DFT results

Calculations on tetragonal PtRhIn₂ in P4/mmm, tetragonal with DFT (PBEsol) yield an elastic constant C33 of 215.1 GPa, an elastic constant C44 of 66.36 GPa, a Drude plasma energy (mean over directions) of 6.245 eV, a Drude plasma energy (in the basal plane) of 5.112 eV, a Drude plasma energy (along c) of 8.046 eV and a resistivity times mean free path, ρλ (mean over directions) of 11.91 10⁻¹⁶ Ω m².
Calculations on WRu3Al2 in P4/mmm with HISS yield an elastic constant C33 of 470.4 GPa, an elastic constant C44 of 141.8 GPa, a Poisson's ratio (Hill average) of 0.269, a longitudinal speed of sound in a polycrystal of 6.392 km/s, a transverse speed of sound in a polycrystal of 3.592 km/s and an elastic Debye temperature of 499.0 K.
Calculations on LiFeI4 in I-4 with DFT (PBEsol) (remark: not the ground state) yield an elastic constant C33 of 12.13 GPa, an elastic constant C44 of 5.18 GPa, a largest spin moment on one atom of 3.568 μB, a Poisson's ratio (Hill average) of 0.278, a longitudinal speed of sound in a polycrystal of 1.651 km/s and a transverse speed of sound in a polycrystal of 0.915 km/s.
With HSE06 hybrid DFT, we obtain for trigonal InLaPt₂Al₂ in P-3m1, trigonal an elastic constant C33 of 124.6 GPa, an elastic constant C44 of 38.92 GPa, a Poisson's ratio (Hill average) of 0.332, a longitudinal speed of sound in a polycrystal of 4.119 km/s, a transverse speed of sound in a polycrystal of 2.066 km/s and an elastic Debye temperature of 253.4 K.
With HSE06 hybrid DFT, we obtain for tetragonal W₅Cr in P4/mmm, tetragonal an elastic constant C33 of 579.5 GPa, an elastic constant C44 of 148.2 GPa, a Poisson's ratio (Hill average) of 0.281, a longitudinal speed of sound in a polycrystal of 5.517 km/s, a transverse speed of sound in a polycrystal of 3.043 km/s and an elastic Debye temperature of 408.3 K.
Calculations on rhombohedral RbKBaSrCl₆ in R3, rhombohedral with DFT (PBEsol) yield an elastic constant C33 of 20.56 GPa, an elastic constant C44 of 8.18 GPa, a Poisson's ratio (Hill average) of 0.352, a longitudinal speed of sound in a polycrystal of 3.262 km/s, a transverse speed of sound in a polycrystal of 1.559 km/s and an elastic Debye temperature of 159.7 K.
With DFT (PBEsol), we obtain for RbNaLi2Te2 in P4mm an elastic constant C33 of 20.15 GPa, an elastic constant C44 of 6.96 GPa, a Poisson's ratio (Hill average) of 0.275, a longitudinal speed of sound in a polycrystal of 2.930 km/s, a transverse speed of sound in a polycrystal of 1.633 km/s and an elastic Debye temperature of 175.6 K.
With DFT (PBEsol), we obtain for rhombohedral Rb₃ScBr₆ in R-3, rhombohedral an elastic constant C33 of 14.84 GPa, an elastic constant C44 of 3.98 GPa, a Poisson's ratio (Hill average) of 0.362, a longitudinal speed of sound in a polycrystal of 2.271 km/s, a transverse speed of sound in a polycrystal of 1.055 km/s and an elastic Debye temperature of 105.6 K.
With DFT (PBEsol), we obtain for rhombohedral Sc₂Cu₃In₂ in R-3m, rhombohedral an elastic constant C33 of 112.7 GPa, an elastic constant C44 of 20.34 GPa, a Poisson's ratio (Hill average) of 0.367, a longitudinal speed of sound in a polycrystal of 4.174 km/s, a transverse speed of sound in a polycrystal of 1.914 km/s and an elastic Debye temperature of 245.6 K.
Calculations on rhombohedral Sn₃S₂SeTe₃ in R3, rhombohedral with r2SCAN+rVV10 yield an elastic constant C33 of 26.69 GPa, an elastic constant C44 of 7.80 GPa and a Poisson's ratio (Hill average) of 0.302.
Calculations on tetragonal LiZn₂AlSe₄ in I-4, tetragonal with optB88-vdW yield an elastic constant C33 of 67.09 GPa, an elastic constant C44 of 28.37 GPa, a Poisson's ratio (Hill average) of 0.307, a longitudinal speed of sound in a polycrystal of 4.287 km/s, a transverse speed of sound in a polycrystal of 2.261 km/s and an elastic Debye temperature of 262.2 K.
Calculations on rhombohedral ordered Rb₂Se₀.₅Te₀.₅ in R-3m, rhombohedral with DFT (PBEsol) yield an elastic constant C33 of 21.90 GPa, an elastic constant C44 of 6.80 GPa, a Poisson's ratio (Hill average) of 0.309, a longitudinal speed of sound in a polycrystal of 2.584 km/s, a transverse speed of sound in a polycrystal of 1.360 km/s and an elastic Debye temperature of 126.5 K.
With r2SCAN meta-GGA, we obtain for hexagonal YNiGe in P6₃/mmc, hexagonal (remark: doubtful: it relaxed to a cell whose proportions differ from the given one's by over 8%) an elastic constant C33 of 90.35 GPa, an elastic constant C44 of 50.64 GPa, a Poisson's ratio (Hill average) of 0.333, a longitudinal speed of sound in a polycrystal of 4.816 km/s, a transverse speed of sound in a polycrystal of 2.411 km/s and an elastic Debye temperature of 303.5 K.
With HISS, we obtain for tetragonal MgY₂ScP in P4/mmm, tetragonal an elastic constant C33 of 148.8 GPa, an elastic constant C44 of 36.62 GPa, a Poisson's ratio (Hill average) of 0.213, a longitudinal speed of sound in a polycrystal of 6.108 km/s, a transverse speed of sound in a polycrystal of 3.690 km/s and an elastic Debye temperature of 399.2 K.
With HSE06 hybrid DFT, we obtain for trigonal Ga₃BN₂P₂ in P3m1, trigonal an elastic constant C33 of 356.0 GPa, an elastic constant C44 of 67.33 GPa, a Poisson's ratio (Hill average) of 0.249, a Vickers hardness (empirical estimate) of 12.94 GPa, a longitudinal speed of sound in a polycrystal of 7.355 km/s and a transverse speed of sound in a polycrystal of 4.255 km/s.
Calculations on trigonal Zr₅S₂Se₆Te₂ in P3m1, trigonal with r2SCAN+rVV10 yield an elastic constant C33 of 37.03 GPa, an elastic constant C44 of 10.82 GPa and a Poisson's ratio (Hill average) of 0.224.
With SG4, we obtain for Y3CoAl3Si2 in P-62m an elastic constant C33 of 191.2 GPa, an elastic constant C44 of 108.8 GPa, a Poisson's ratio (Hill average) of 0.193, a longitudinal speed of sound in a polycrystal of 6.691 km/s, a transverse speed of sound in a polycrystal of 4.126 km/s and an elastic Debye temperature of 514.0 K.
With HSE06 hybrid DFT, we obtain for tetragonal HfTiCu₄In₂ in P4/mmm, tetragonal an elastic constant C33 of 166.8 GPa, an elastic constant C44 of 89.09 GPa, a Poisson's ratio (Hill average) of 0.289, a longitudinal speed of sound in a polycrystal of 4.713 km/s, a transverse speed of sound in a polycrystal of 2.569 km/s and an elastic Debye temperature of 340.8 K.
With DFT (PBEsol), we obtain for trigonal RbAgTiF₆ in P312, trigonal an elastic constant C33 of 19.25 GPa, an elastic constant C44 of 8.81 GPa, a Poisson's ratio (Hill average) of 0.355, a longitudinal speed of sound in a polycrystal of 3.009 km/s, a transverse speed of sound in a polycrystal of 1.427 km/s and an elastic Debye temperature of 179.9 K.
With DFT (PBEsol), we obtain for K2PbSnSb2 in P3m1 an elastic constant C33 of 28.16 GPa, an elastic constant C44 of 13.04 GPa, a Poisson's ratio (Hill average) of 0.260, a longitudinal speed of sound in a polycrystal of 2.797 km/s, a transverse speed of sound in a polycrystal of 1.593 km/s and an elastic Debye temperature of 158.9 K.
Calculations on tetragonal MgAl₂GeN₄ in I-42m, tetragonal with r2SCAN meta-GGA yield an elastic constant C33 of 255.5 GPa, an elastic constant C44 of 169.3 GPa, a Poisson's ratio (Hill average) of 0.258, a longitudinal speed of sound in a polycrystal of 9.298 km/s, a transverse speed of sound in a polycrystal of 5.312 km/s and an elastic Debye temperature of 789.5 K.
With DFT (PBEsol), we obtain for tetragonal Sr₃LaFe₄C₄ in I4mm, tetragonal an elastic constant C33 of 83.06 GPa, an elastic constant C44 of 8.51 GPa and a Poisson's ratio (Hill average) of 0.276.
With DFT (PBEsol), we obtain for trigonal KBaBiI₆ in P312, trigonal an elastic constant C33 of 9.70 GPa, an elastic constant C44 of 3.10 GPa, a Poisson's ratio (Hill average) of 0.373, a longitudinal speed of sound in a polycrystal of 1.728 km/s, a transverse speed of sound in a polycrystal of 0.778 km/s and an elastic Debye temperature of 71.34 K.
With HSE06 hybrid DFT, we obtain for tetragonal NiCo₂Ga₃ in P4/mmm, tetragonal an elastic constant C33 of 245.3 GPa, an elastic constant C44 of 115.1 GPa, a Poisson's ratio (Hill average) of 0.290, a longitudinal speed of sound in a polycrystal of 5.865 km/s, a transverse speed of sound in a polycrystal of 3.187 km/s and an elastic Debye temperature of 466.9 K.